{"formula": "AgTeF6", "sg": "P-31c", "xc": "r2SCAN meta-GGA", "450 nm reflectance [%]": 1, "550 nm reflectance [%]": 9, "633 nm reflectance [%]": 33, "650 nm reflectance [%]": 30}
{"formula": "Ca2Mg3Pd2", "sg": "C2/m", "xc": "r2SCAN meta-GGA", "450 nm reflectance [%]": 54, "550 nm reflectance [%]": 70, "633 nm reflectance [%]": 79, "650 nm reflectance [%]": 80}
{"formula": "diplatinum trioxide", "sg": "Cmmm", "xc": "r2SCAN meta-GGA", "450 nm reflectance [%]": 30, "550 nm reflectance [%]": 39, "633 nm reflectance [%]": 43, "650 nm reflectance [%]": 42}
{"formula": "B2 ScAl", "sg": "Pm-3m", "xc": "r2SCAN meta-GGA", "450 nm reflectance [%]": 55, "550 nm reflectance [%]": 61, "633 nm reflectance [%]": 62, "650 nm reflectance [%]": 61}
{"formula": "MgPdAs", "sg": "F-43m", "xc": "r2SCAN meta-GGA", "450 nm reflectance [%]": 22, "550 nm reflectance [%]": 12, "633 nm reflectance [%]": 62, "650 nm reflectance [%]": 67}
{"formula": "MgRhGa", "sg": "I4mm", "xc": "r2SCAN meta-GGA", "450 nm reflectance [%]": 44, "550 nm reflectance [%]": 43, "633 nm reflectance [%]": 46, "650 nm reflectance [%]": 47}
{"formula": "Mn6Zn2CN", "sg": "P4/mmm", "xc": "r2SCAN meta-GGA", "450 nm reflectance [%]": 46, "550 nm reflectance [%]": 49, "633 nm reflectance [%]": 46, "650 nm reflectance [%]": 46}
{"formula": "NiPtAl2", "sg": "P4/mmm", "xc": "r2SCAN meta-GGA", "450 nm reflectance [%]": 45, "550 nm reflectance [%]": 43, "633 nm reflectance [%]": 41, "650 nm reflectance [%]": 44}
{"formula": "Sb2Po2Se", "sg": "R-3m", "xc": "r2SCAN+rVV10", "450 nm reflectance [%]": 73, "550 nm reflectance [%]": 72, "633 nm reflectance [%]": 72, "650 nm reflectance [%]": 71}
{"formula": "Sr3CaNi", "sg": "Pm-3m", "xc": "r2SCAN meta-GGA", "450 nm reflectance [%]": 48, "550 nm reflectance [%]": 61, "633 nm reflectance [%]": 65, "650 nm reflectance [%]": 67}
{"formula": "MgIn3Sn2", "sg": "Cmmm", "xc": "r2SCAN meta-GGA", "450 nm reflectance [%]": 87, "550 nm reflectance [%]": 86, "633 nm reflectance [%]": 87, "650 nm reflectance [%]": 87}
{"formula": "Ba2MgAg3Ga4", "sg": "P-4m2", "xc": "r2SCAN meta-GGA", "450 nm reflectance [%]": 46, "550 nm reflectance [%]": 64, "633 nm reflectance [%]": 68, "650 nm reflectance [%]": 69}